When ordered Hf0.5Zr0.5N (space group P-6m2) ((0001) biaxial strain, ε∥ = +3%, ε⊥ = 0) is calculated with PET-MAD-S 1.6 (machine-learned potential), the E_strain is 34.93 meV/atom and the average in-plane stress (σxx + σyy)/2 (tensile > 0) is 14.70 GPa.

When MnP-type NiSi (+2% (001) biaxial strain) is calculated with PET-OMAD-S (machine-learned potential), the E_strain is 7.710 meV/atom and the average in-plane stress (σxx + σyy)/2 (tensile > 0) is 5.050 GPa.